Crystal & System & Method & Remark & Ga 2p3/2 binding energy shift relative to the substrate peak [eV] \\
\hline
bare, unpassivated (10-10) GaN & surface Ga atom (bonded to 3 N, and to O of the adsorbate; 0.1 Å below the adsorbate-free surface's top heavy atom) beside intact adsorbed MeOH, coverage 1.01 per nm² & PBEsol ΔSCF on r2SCAN+rVV10 geometries & its lab check passed, but had no case like this; at best metastable, as a reacted form is lower & 0.48 \\